crystal  space group  case  method  remark  result
TiSi (titanium monosilicide)  Pnma  titanium atoms randomly occupying silicon lattice sites, c = 6.2/100 per lattice site, or 12% relative to Si sites only  PBEsol  run without spin, though such a defect may be magnetic  density of states at the Fermi level 0.63 states/(eV atom)
the aqueous cleavage of the Si-Si bond of SiH3-SiH3 (a cluster model of silicon) by two HF  -  3 further explicit waters, etchant at 1 mol/L, its parts already together, direct path with no adduct  ωB97M-V/SMD//B3LYP-D4  this method missed its lab check  gas-phase electronic part of the Gibbs energy barrier at 25 °C 109.8 kJ/mol; continuum solvation part of the Gibbs energy barrier at 25 °C -37.2 kJ/mol; zero-point part of the Gibbs energy barrier at 25 °C 0.9 kJ/mol; thermal enthalpy part of the Gibbs energy barrier at 25 °C 1.5 kJ/mol; entropic (-TΔS) part of the Gibbs energy barrier at 25 °C 43.2 kJ/mol
α-cristobalite SiO2(101) with 4.9 F per nm²  -  N atom (bonded to 2 C and Si, and to Si of the surface) of intact adsorbed SiMe3(NMe2), coverage 0.61 per nm²  r2SCAN ΔSCF on r2SCAN+rVV10 geometries  not checked against measurements  core-level N 1s binding-energy shift (relative to N bonded to 2 C and Si in gaseous SiMe3(NMe2)) 2.07 eV; initial-state part of the N 1s shift (relative to N bonded to 2 C and Si in gaseous SiMe3(NMe2)) 3.03 eV; final-state (screening) part of the N 1s shift (relative to N bonded to 2 C and Si in gaseous SiMe3(NMe2)) -0.96 eV
nitrogen substituting for oxygen in amorphous indium gallium oxide with In:Ga = 1:5  -  O site, originally CN = 3 with r(O–Ga) = 1.87, 1.94 Å and r(O–In) = 2.16 Å  HSE06  a learned potential made the glass; not checked against measurements, and a related check on crystals missed; the RPA puts such levels lower in energy; one site in one model; includes a lasting rearrangement of the glass  transition level below conduction band (+1/-1) 1.44 eV
GaN(10-10), with one F on each top Ga and one H on each top N  -  band of the N-H stretch of hydrogen-bonded NH bonded to three Ga (6 modes per cell), cell area 1.0 nm²  PBEsol  -  harmonic wavenumber (intensity-weighted mean) 3258 cm-1
clean W(110)  -  ordered monolayer of the sulfonic acid C10H5F17O3S (R-SO3H → RSO3* + ½ H2, R = 1H,1H,2H,2H-perfluorodecyl), areal density 2.36 nm⁻², 1-molecule supercell  optB88-vdW on rev-vdW-DF2 geometries  this kind of calculation missed its lab check; such changes were mostly too negative; noisy by about 0.05 eV  change in work function on coating -1.72 eV
β-ZrF4(-111) slab  -  reaction Zr(PMe3)* + 4 F* → Zr vacancy + ZrF4(PMe3)(g) at a top Zr atom (originally bonded to 6 F), 1.80 nm² surface cell  ωB97M-V//r2SCAN+rVV10  not checked against measurements; a state may be metastable  desorption energy of the etch product 3.03 eV
monoclinic zirconia  P2_1/c  Cu substituting for Zr, charge +1, spin 1, about C1 symmetry, nucleus: O with 3 Zr at 2.08 to 2.19 Å and 1 O at 2.30 Å, 4.96 Å from the atom with the most spin  r2SCAN on HSE06 geometries  a lower, rearranged state exists  quadrupole coupling eQVzz/h of ¹⁷O -3.50 MHz; net spin on the atom (in its Voronoi cell) 0.246 electrons
rocksalt-structured Al0.67Sc0.33N with substitutional La at a cation fraction of 2.08%  -  fully relaxed, single Al31Sc16LaN48 SQS  HSE06 on r2SCAN+rVV10 geometries  not checked against measurements  highest filled level relative to the wurtzite phase's (aligned at the anions) 1.25 eV; lowest empty level relative to the wurtzite phase's (aligned at the anions) -0.86 eV
AlH3Cl(a) → AlH3(a) + Cl(a) on IrAl(110)-Al/Ir  -  -  RPBE//rev-vdW-DF2  this method puts whole depositions too far uphill; a bond is so stretched that an adsorbate may be little more than its pieces  reaction energy (each species adsorbed separately) 0.52 eV
gas-phase dissociative electron attachment e⁻ + Hdmamp → (CH3)2NCHC(CH3)2OH + H⁻  -  parent molecule: 1-dimethylamino-2-methyl-2-propanol  ωB97M-V//ωB97X-D3(BJ)  not checked against measurements  thermochemical threshold energy at 0 K 3.13 eV
V2N  P-31m  Al on V's site, rich limits set by the pure elements or spontaneous vacancies, ignoring other compounds  RPBE on r2SCAN geometries  not checked against measurements  solution energy (V-rich, Al from bulk Al) 1.21 eV; solution energy (N-rich, Al from bulk Al) -0.06 eV
Al3Sc (scandium trialuminide)  Pm-3m  freestanding 1.18-nm-thick (111)-oriented thin film, 5 layers of atoms, upper face decorated with ordered hydrogen adatoms (3.5 nm⁻²), J ∥ [10-1], T = 300 K  PBEsol on rescaled r2SCAN geometries  not checked against measurements  ballistic conductance per width (Fermi level shifted by -0.2 eV) 5.20 G₀/nm; ballistic conductance per width (Fermi level shifted by -0.1 eV) 4.70 G₀/nm; ballistic conductance per width (Fermi level shifted by +0.1 eV) 5.48 G₀/nm; ballistic conductance per width (Fermi level shifted by +0.2 eV) 5.44 G₀/nm
a vacancy of B beside a vacancy of N in free-standing monolayer h-BN  -  -  dielectric-dependent range-separated hybrid r2SCAN  such values missed their lab check  transition level above valence band (+1/0) 0.92 eV; transition level relative to the vacuum level (+1/0) -6.92 eV; transition level above valence band (0/-1) 4.08 eV; transition level relative to the vacuum level (0/-1) -3.77 eV
Rh-for-Ta substitution in amorphous Ru50Ta50  -  averaged over the different sites  RPBE on r2SCAN geometries  not checked against measurements; a learned potential made the glass; only 2 sites gave a value; sites were chosen for an easy hop of the host's atom  binding energy to a neighbouring Ta vacancy (positive if they attract) -0.04 eV; barrier to hop into a neighbouring Ta vacancy 1.27 eV
gaseous Ti(SiMe3)Cl3  -  name: trichloro(trimethylsilyl)titanium  binary-encounter-Bethe (BEB) theory on Hartree-Fock orbitals with an ωB97M-V threshold  not checked against measurements; Hartree-Fock's electronic state may differ from DFT's  total electron-impact ionization cross section at 70 eV 23.6 Å²; total electron-impact ionization cross section at 100 eV 22.9 Å²; total electron-impact ionization cross section at 200 eV 18.0 Å²; total electron-impact ionization cross section at 500 eV 10.4 Å²; total electron-impact ionization cross section at 1000 eV 6.29 Å²
clean Ru(0001)  -  inhibitor layer of pyridine (bound by pyridine → pyridine*), 1.57 nm² supercell  rev-vdW-DF2//r2SCAN+rVV10  r2SCAN+rVV10 missed its lab check on layers' densities and losses  reaction energy per added molecule (from 0 to 0.6 per nm²) -2.45 eV; reaction energy per added molecule (from 0.6 to 1.3 per nm²) -2.28 eV; reaction energy per added molecule (from 1.3 to 1.9 per nm²) -2.06 eV; reaction energy per added molecule (from 1.9 to 2.5 per nm²) -1.83 eV; reaction energy per added molecule (from 2.5 to 3.2 per nm²) 0.54 eV
amorphous In-Ga-Zn oxide (In:Ga:Zn = 2:2:1)  -  Ga atom (bonded to 4 O at 1.80 to 1.88 Å), defect-free, quenched sample 8  HSE06 on r2SCAN geometries  such values missed their lab check; a learned potential made the glass  quadrupole coupling C_Q of ⁷¹Ga -17.1 MHz
F/PtSi(011), Si-terminated, axes b < a < c  -  surface cell area 1.58 nm²  rev-vdW-DF2  not checked against measurements; the surface itself rearranges; lies above a mixture of thinner and denser layers in rev-vdW-DF2; may be far too high, as forms that rebuild the surface were set aside  mean formation energy per adsorbate (7.6 per nm², against F2(g)) -4.10 eV
monoclinic arsenic telluride  -  Mg interstitial defect, chemical potentials referenced to the elemental phases  rev-vdW-DF2 with HSE06 band edges  a lower state may be missing; not checked against measurements  formation energy with Fermi level in mid gap -0.87 eV; most stable charge with Fermi level in mid gap 2 e
elementary step CCO* + * → C2* + O* on Ni(111)  -  -  harmonic transition-state theory on optB88-vdW//rev-vdW-DF2  the same calculation in rev-vdW-DF2 missed its lab check on barriers  log10 of the forward rate constant in s⁻¹ (200 °C) -12.4; log10 of the forward rate constant in s⁻¹ (300 °C) -8.2; log10 of the forward rate constant in s⁻¹ (400 °C) -5.2; log10 of the backward rate constant in s⁻¹ (300 °C, per site at unit coverages) -2.1
amorphous In-Ga-Zn oxide (In:Ga:Zn = 2:3:1)  -  H atom (neighbours Ga at 1.63 Å (which has 3 O), In at 2.07 Å (4 O); nearest O at 2.61 and 2.69 Å) at an O vacancy holding one H (charge 0; as H on metal; the missing O was bonded to 1 In and 2 Ga; nearest metals Ga at 1.9 Å, In at 1.9 Å, Ga at 2.1 Å, Ga at 3.1 Å and Ga at 3.6 Å)  r2SCAN  not checked against measurements; a learned potential made the glass; this form is never the stable one in HSE06  isotropic ¹H hyperfine coupling 96 MHz; principal ¹H hyperfine value (smallest in size) 84.0 MHz; principal ¹H hyperfine value (middle in size) 85.0 MHz; principal ¹H hyperfine value (largest in size) 118 MHz
Ge  Fd-3m  in compression along [111], other stresses relaxed  PBEsol  -  true compressive stress (at 17.5% compressive strain) 16.3 GPa; true compressive stress (at 18% compressive strain) 15.3 GPa
amorphous HfO2 film surface with an areal OH density of 6.7/nm²  -  reaction OH* + BuSH → SBu* + H2O (BuSH = butanethiol), 1.19 nm² surface unit cell, gas-phase pressure of 10 Pa  transition-state theory on rev-vdW-DF2//r2SCAN+rVV10  this method missed its lab check on sticking probabilities; a lower path may exist; one patch of a glass that a learned potential made; with estimated vibrations  log10 of the rate constant of the reaction from the adsorbed state in s⁻¹ (250 °C) 8.9
cation-codoped polar orthorhombic HfO2 containing Y (12.5% of cation sites) and Ta (12.5% of cation sites)  -  stress-free, one Hf24Y4Ta4O64 SQS, homogeneous ferroelectric reversal, oxygen shifting across the cation planes via the Pbcm phase  r2SCAN+rVV10  -  volume per cation site (at the transition state) 32.86 Å³; calculated band gap (at the transition state) 4.01 eV
amorphous In-Ga mixed oxide with a molar In-to-Ga ratio of 1:1  -  O atom (neighbours Ga at 1.89 Å (which has 4 O), Ga at 2.09 Å (5 O), In at 2.16 Å (6 O), In at 2.21 Å (5 O)), pristine, quenched model 3  r2SCAN ΔSCF  not checked against measurements; a learned potential made the glass  core-level O 1s binding-energy shift (relative to its element's mean in the defect-free film) 0.41 eV
amorphous Ga-Zn oxide (Ga:Zn = 2:1)  -  Zn atom (bonded to 4 O at 1.91 to 2.11 Å), defect-free, quenched sample 2  r2SCAN  such values missed their lab check; a learned potential made the glass  quadrupole coupling C_Q of ⁶⁷Zn 21.1 MHz; field-gradient asymmetry η 0.27
gas-phase dissociation AlBr3(SMe2)⁻ (in loosely held pieces) → AlBr2(SMe2) + Br⁻  -  -  ωB97M-V//ωB97X-D3(BJ)  not checked against measurements  dissociation energy at 0 K 2.46 eV
host O atom near the interface of a-HfO2 on a-In3GaZn2O8  -  0.7 Å into the amorphous In3GaZn2O8 from interface 2, total charge +1, reaction: O-H → H on another O, sought towards the channel's middle  r2SCAN  one path at one site in one model; the end is hardly a minimum; not checked against measurements  reverse barrier 0.02 eV; reaction energy (final less initial state) 0.22 eV
Al in place of an interfacial Ru atom in the RuAl(110)/Ti(0001) coincidence cell  -  interfacial area of 1.26 nm² per antisite, 10:18 surface-cell matching, rotated 5.3°, strains of -2.2% and -4.2% applied to Ti  RPBE  the same calculation in r2SCAN missed its lab check; an idealized interface, with no sites tried inside the Ti; a lower structure may exist; a lower, rearranged form isn't counted; the conductor would break within itself first  Rice-Wang change in the work of separation per antisite atom (negative if embrittling) (antisite atom on the RuAl fracture surface) -1.17 eV
gas-phase DEA reaction SnOF2 + e⁻ → SnF2⁻ + O  -  -  B2GP-PLYP-D3(BJ)//ωB97X-D3(BJ)  not checked against measurements  thermochemical threshold energy at 0 K 0.84 eV
amorphous InGaZnO_x (In/Ga/Zn molar ratio 10/1/1)  -  Zn atom (bonded to 5 O; 3.06 Å from the defect) at interstitial H (charge -1; as H on metal; nearest metals In at 2.0 Å, In at 2.0 Å, In at 2.5 Å, In at 3.0 Å and Zn at 3.1 Å)  HSE06 on r2SCAN geometries  such values missed their lab check; a learned potential made the glass; usually not the lowest form at this charge  quadrupole coupling C_Q of ⁶⁷Zn 22.4 MHz